Nb1 O6 Sc1 Sr2 [C2/m, #12], neutral V_Sr defect, relative to the pure elements, supercell of 30 atoms by MACE-MPA-0 (machine-learned potential) → formation energy 7.83 eV
Br1 I1 Sc1 [P2_1/m, #11] by rVV10 → bulk modulus 23 GPa
B2 Ca1 Rh2 [Fddd, #70] by r2SCAN+SOC → density of states within about 0.2 eV of the Fermi level 0.181 states/eV per atom
Ti4Fe [I4/m] by DFT (PBEsol) → density of states within about 0.2 eV of the Fermi level 1.298 states/eV per atom, shear modulus (Hill average) 53.87 GPa, Young's modulus (Hill average) 143.1 GPa, elastic constant C11 211.5 GPa, elastic constant C12 107.7 GPa, elastic constant C13 92.37 GPa